## 4H-SiC in P6_3mc, (O_i–O_i) defect complex, 4H polytype, charge +1, spin 1/2, about Cs symmetry, nucleus: C with 4 Si at 1.86 to 1.93 Å, 2.93 Å from the atom with the most spin
PBEsol on HSE06 geometries results
remark: this charge is never the stable one
carbon-13 contact hyperfine coupling: 12.4 MHz
dipolar ¹³C hyperfine coupling constant T (A∥ = a_iso + 2T): 2.63 MHz
N↑ − N↓ in the atom's Voronoi cell: 0.026 electrons